Calculated properties

H2SO5 oxidation of the Ge–Ge linkage of GeH(OH)2-GeH3 (a molecular model of germanium) in water, nonconcerted oxidation, 3 additional explicit H₂O, 1 M preformed etchant complex by r2SCAN-D4/SMD//B3LYP-D4 (remark: this method missed its lab check; the change with temperature is unreliable; B3LYP-D4 and ωB97M-V disagree, so the saddle may be misplaced; ωB97M-V's barriers for Ge and SiGe are far above those from measured etch rates) => lg(k/s⁻¹) per bond from Eyring theory at 80 °C and c(preassociated etchant) = 1 mol/L 4.2, lg(k/s⁻¹) per bond from Eyring theory at 130 °C and c(preassociated etchant) = 1 mol/L 4.0
the aqueous cleavage of the Si-H bond of SiH(NH2)2-H (a cluster model of hydrogen-rich nitride or polysilazane) by water, 3 further explicit waters, in pure water, associative path by DLPNO-CCSD(T)/CBS//B3LYP-D4 plus ωB97M-V/SMD solvation (remark: this method missed its lab check; the change with temperature is unreliable; another path, with a much lower barrier, may be taken instead) => per-bond log10 TST rate (rate in s⁻¹) in water alone at T = 80 °C -0.1, per-bond log10 TST rate (rate in s⁻¹) in water alone at T = 160 °C 0.9
aqueous-phase reaction of F⁻ with SiH(SiH3)2-SiH3 (Si cluster model) that breaks the Si-Si bond, explicit solvation by 3 further H2O, 1 mol dm⁻³ etchant, by an associative mechanism by r2SCAN-D4/SMD//B3LYP-D4 (remark: this method missed its lab check; the change with temperature is unreliable) => log10 of the reaction rate per bond in 1/s from the Eyring equation at 80 °C with 1 M etchant -5.6
aqueous cleavage of the Si-H bond of SiH-H on an edge of a ten-atom cage cut from silicon and capped with H, as on a (100) face (a cluster model of silicon) by acid hydrolysis with H3O⁺, reactants plus 3 explicit H2O, etchant conc. 1 M, direct non-adduct route by PBE0-D3(BJ)/SMD//B3LYP-D4 (remark: this method missed its lab check; the change with temperature is unreliable; probably too high, as the hydronium must stay beside the bond) => log10 of the reaction rate per bond in 1/s from the Eyring equation at 80 °C with 1 M etchant -7.8, log10 of the reaction rate per bond in 1/s from the Eyring equation at 160 °C with 1 M etchant -5.7
the aqueous cleavage of the In-N bond of In(OH)2(H2O)-NHIn(OH)2(H2O) (a cluster model of InN) by HF with H3O⁺, 3 further explicit waters, etchant at 1 mol/L, its parts already together, a path on which the metal first binds the new group by ωB97M-V/C-PCM//B3LYP-D4 (remark: this method missed its lab check; the change with temperature is unreliable; the metal has fewer neighbors than in many solids, so may react far more easily than its film; the metal may hold too few waters; ωB97M-V's barriers on metals are below measured ones; forms with a further bridge, which can be much lower, were left out) => lg(k/s⁻¹) per bond from Eyring theory at 80 °C and c(preassociated etchant) = 1 mol/L -1.4
the aqueous cleavage of the Ge-N bond of GeF3-NHGe(OH)3 (a cluster model of the oxidised surface of a nitride of Ge) by HCl, 3 further explicit waters, etchant at 1 mol/L, its parts already together, associative path by ωB97M-V/C-PCM//B3LYP-D4 (remark: this method missed its lab check; the change with temperature is unreliable; rough, as its top isn't a saddle) => lg(k/s⁻¹) per bond from Eyring theory at 80 °C and c(preassociated etchant) = 1 mol/L 4.8
aqueous HF2⁻ attack on the Si-H bond of Si(SiH3)(OH)2-H, a cluster model of silicon, in the presence of NH4⁺, associative mechanism, 3 additional explicit waters, preformed etchant complex at 1 mol/L by DLPNO-CCSD(T)/CBS//B3LYP-D4 plus ωB97M-V/SMD solvation (remark: this method missed its lab check; the change with temperature is unreliable) => lg(k/s⁻¹) per bond from Eyring theory at 80 °C and c(preassociated etchant) = 1 mol/L 0.3
H3O⁺-mediated hydrolysis of the Si–C bond of the SiC or SiCO model cluster Si(OH)3-CH2Si(OH)3 in water, dissociative route in 1 M etchant with 3 extra explicit solvent waters by PBE0-D3(BJ)/SMD//B3LYP-D4 (remark: this method missed its lab check; the change with temperature is unreliable; probably too high, as the hydronium must stay beside the bond) => log10 of the reaction rate per bond in 1/s from the Eyring equation at 80 °C with 1 M etchant -11.5, log10 of the reaction rate per bond in 1/s from the Eyring equation at 160 °C with 1 M etchant -8.9